DFT results

Formula & Symmetry & Case & Functional & Remark & Conduction-band effective mass [m₀] \\
\hline
Ba2SiO4 (dibarium silicate) & P2_1/m & - & PBEsol+D3(BJ) & - & 0.45 \\
hafnium titanium platinum sulfide HfTiPtS6 & Cm & - & rVV10 & doubtful & 1.64 \\
Ba3ZnAs2O & P4/mmm & at 1 GPa & LDA & - & 0.26 \\
C10H6Cl2N2S2 & P-1 & at 1 GPa & LDA & - & 0.91 \\
Si2H7NS & Cc & - & HSE & - & 0.67 \\
LaLuO3 (lanthanum lutetium oxide) & Pnma & - & r²SCAN & - & 2.15 \\
C4H5BrClN3 & P-1 & at 1 GPa & r2SCAN+D3(BJ) & doubtful & 3.84 \\
Ga2Al3AsSb4 & Cm & - & GGA-PBEsol & - & 0.05 \\
BSe (boron monoselenide) & R-3m & at 4 GPa & r2SCAN+D3(BJ) & - & 0.32 \\
C14H24Ge2 & C2/m & - & HISS & doubtful & 2.20 \\
SnSe (stannous selenide) & P2_1/m & - & r2SCAN+rVV10 & - & 0.19 \\
rubidium magnesium cadmium fluoride Rb2MgCdF6 & Fm-3m & -2% biaxial strain in the (001) plane & PBEsol+D3 & - & 0.49 \\